First-principles data

According to PBEsol ΔSCF on r²SCAN+rVV10 geometries, a surface Ru atom (bonded to 9 Ru, and to S of the adsorbate; 0.1 Å above the adsorbate-free surface's top heavy atom; one of 2 alike) beside reacted SF4 (split into F3S (on Ru) and F (on Ru)) on bare Ru(0001) (coverage 0.99 per nm²) (remark: its lab check passed, but had no case like this; other products may be lower) has a BE(Ru 3d5/2) relative to the Fermi edge with single-line experimental calibration of 279.70 eV and a Ru 3d5/2 chemical shift referenced to the substrate's own Ru 3d5/2 line of -0.29 eV.